{"formula": "F-Si(100) surface (2×1, 1 F on each dimer atom)", "case": "etch step (*Si)CF3 + HF(g) → *SiF + CHF3(g) (HF breaking the last C-Si back bond; once the site has reacted with 2 F2; C in place of the reacting Si atom), in-plane cell area of 1.18 nm²", "xc": "r2SCAN+rVV10", "remark": "its k-points omit Γ, so the gap may be too wide", "computed Eg of the thin slab before reaction, surface states included [eV]": 1.60, "computed HOMO–LUMO gap of the thin slab at the transition state, including surface states [eV]": 1.40}
{"formula": "hydroxylated monoclinic ZrO2(-111), with 4.5 bridging OH per nm²", "case": "etch step HCl(g) → Cl (on 1 Zr) + H (on 1 O) (HCl splitting its H-Cl bond, starting over Zr and O), in-plane cell area of 1.33 nm²", "xc": "r2SCAN+rVV10", "computed Eg of the thin slab before reaction, surface states included [eV]": 4.43, "computed thin-slab band gap including surface states with the products adsorbed [eV]": 4.42}
{"formula": "single-silanol-terminated (101) surface of α-cristobalite SiO₂ with a hydroxyl density of 4.9 nm⁻²", "case": "etch step (*O)3SnF + HF(g) + H2O(g) → (*O)2SnF2···*OH + H2O(g) (HF adding across the Sn-O back bond, with H2O as the proton's relay; Sn in place of the reacting Si atom), in-plane cell area of 1.63 nm²", "xc": "HSE06-D3(BJ)//r2SCAN+rVV10", "computed Eg of the thin slab before reaction, surface states included [eV]": 6.21, "slab HOMO energy vs. vacuum before the reaction step [eV]": -9.18, "position of the slab's lowest empty level prior to reaction, with the vacuum level set to zero [eV]": -2.97, "computed HOMO–LUMO gap of the thin slab after the step (including surface states, any gaseous product removed) [eV]": 6.08, "highest occupied eigenvalue of the reacted slab, referenced to the vacuum level, with no gas-phase products present [eV]": -9.28, "E_LUMO of the reacted slab (E_vac = 0, any gas product removed) [eV]": -3.20}
{"formula": "bare AlN(112̄0)", "case": "neutral Si atom on Al's site, simulation cell of area 1.07 nm²", "xc": "r2SCAN+rVV10", "remark": "its k-points omit Γ, so the gap may be too wide; the reference has a trapped carrier, so it depends on that one's depth", "computed gap of the thin slab with its surface states (with Si in the top atomic layer) [eV]": 1.97, "computed gap of the thin slab with its surface states (with Si in the second atomic layer) [eV]": 0.93}